CsCl-type ruthenium monoaluminide by r2SCAN -> elastic Debye temperature 538.6 K
alpha-molybdenum diboride (P6/mmm), under an applied pressure of 15 GPa by PBE (remark: without LO-TO splitting) -> highest zone-center phonon 879 cm⁻¹